First-principles data

r²SCAN+rVV10 shifted to the HSE06 gap run on triclinic C10H20N4O4S (P-1) finished: static refractive index n(0) = 1.68, ε_inf = 2.83, 589 nm refractive index = 1.71, birefringence Δn at long wavelengths = 0.237, refractive-index anisotropy at 589 nm = 0.262, Abbe number = 34
r²SCAN+rVV10 shifted to the HSE06 gap run on tetragonal ordered Cs0.25K0.75H (I4/mmm) finished: static refractive index n(0) = 1.62, ε_inf = 2.64, 589 nm refractive index = 1.67, birefringence Δn at long wavelengths = 0.007, refractive-index anisotropy at 589 nm = 0.007, Abbe number = 17
r²SCAN+U+rVV10 shifted to the HSE06 gap run on rhombohedral NaTl2VBr6 (R-3) finished: static refractive index n(0) = 2.04, ε_inf = 4.16, 589 nm refractive index = 2.13, birefringence Δn at long wavelengths = 0.008, refractive-index anisotropy at 589 nm = 0.002, direct absorption onset at α = 1 μm⁻¹ = 2.61 eV
r²SCAN+rVV10 shifted to the HSE06 gap run on PmTmCl3 (C2/m) finished: static refractive index n(0) = 2.73, ε_inf = 7.44, 589 nm refractive index = 2.58, birefringence Δn at long wavelengths = 0.378, refractive-index anisotropy at 589 nm = 1.741, direct absorption onset at α = 1 μm⁻¹ = 1.32 eV
r²SCAN+rVV10 shifted to the HSE06 gap run on Ba5Sb8S17 (C2/c) finished: static refractive index n(0) = 2.73, ε_inf = 7.47, 589 nm refractive index = 3.07, birefringence Δn at long wavelengths = 0.379, refractive-index anisotropy at 589 nm = 0.589, direct absorption onset at α = 1 μm⁻¹ = 2.49 eV
r²SCAN+rVV10 shifted to the HSE06 gap run on monoclinic K3Ce2YSe6 (C2/m) finished: static refractive index n(0) = 2.07, ε_inf = 4.28, 589 nm refractive index = 2.13, birefringence Δn at long wavelengths = 0.100, refractive-index anisotropy at 589 nm = 0.117, Abbe number = 23
r²SCAN+rVV10 shifted to the HSE06 gap run on monoclinic C18H17IO3 (P2_1) finished: static refractive index n(0) = 1.79, ε_inf = 3.22, 589 nm refractive index = 1.85, birefringence Δn at long wavelengths = 0.245, refractive-index anisotropy at 589 nm = 0.282, Abbe number = 20
r²SCAN shifted to the HSE06 gap run on LaTiSbO6 (P-31c) finished: static refractive index n(0) = 1.99, ε_inf = 3.95, 589 nm refractive index = 2.03, birefringence Δn at long wavelengths = 0.064, refractive-index anisotropy at 589 nm = 0.070, Abbe number = 32
r²SCAN+rVV10 shifted to the HSE06 gap run on C4H10N4O2 (P-1) finished: static refractive index n(0) = 1.61, ε_inf = 2.59, 589 nm refractive index = 1.62, birefringence Δn at long wavelengths = 0.149, refractive-index anisotropy at 589 nm = 0.155, Abbe number = 55
r²SCAN shifted to the HSE06 gap run on monoclinic AgMgGe2O6 (C2/c) finished: static refractive index n(0) = 2.04, ε_inf = 4.17, 589 nm refractive index = 2.19, birefringence Δn at long wavelengths = 0.332, refractive-index anisotropy at 589 nm = 0.652, direct absorption onset at α = 1 μm⁻¹ = 1.97 eV
r²SCAN+rVV10 shifted to the HSE06 gap run on orthorhombic Rb2ZrS3 (Cmcm) finished: static refractive index n(0) = 2.10, ε_inf = 4.39, 589 nm refractive index = 2.23, birefringence Δn at long wavelengths = 0.136, refractive-index anisotropy at 589 nm = 0.255, direct absorption onset at α = 1 μm⁻¹ = 2.64 eV
r²SCAN shifted to the HSE06 gap run on monoclinic Na2PbNpO6 (P2_1/c) finished: static refractive index n(0) = 2.15, ε_inf = 4.64, 589 nm refractive index = 2.25, birefringence Δn at long wavelengths = 0.006, refractive-index anisotropy at 589 nm = 0.004, Abbe number = 16
r²SCAN shifted to the HSE06 gap run on rhombohedral Rb2PbW3O12 (R-3m) finished: static refractive index n(0) = 2.16, ε_inf = 4.65, 589 nm refractive index = 2.26, birefringence Δn at long wavelengths = 0.043, refractive-index anisotropy at 589 nm = 0.041, Abbe number = 15
r²SCAN+U shifted to the HSE06 gap run on AcNiTcO6 (P312) finished: static refractive index n(0) = 2.66, ε_inf = 7.05, 589 nm refractive index = 3.07, birefringence Δn at long wavelengths = 0.223, refractive-index anisotropy at 589 nm = 0.101, direct absorption onset at α = 1 μm⁻¹ = 1.31 eV
r²SCAN shifted to the HSE06 gap run on tetragonal AgCuHgSiS4 (I-4) finished: static refractive index n(0) = 2.65, ε_inf = 7.02, 589 nm refractive index = 2.95, birefringence Δn at long wavelengths = 0.096, refractive-index anisotropy at 589 nm = 0.203, direct absorption onset at α = 1 μm⁻¹ = 1.49 eV
r²SCAN shifted to the HSE06 gap run on cubic NbFeOsAl (F-43m) finished: static refractive index n(0) = 4.89, ε_inf = 24.0, 589 nm refractive index = 5.88, direct absorption onset at α = 1 μm⁻¹ = 0.96 eV, computed energy difference ΔE (absorption onset minus band gap) = 0.06 eV, direct absorption onset at α = 10 μm⁻¹ = 1.69 eV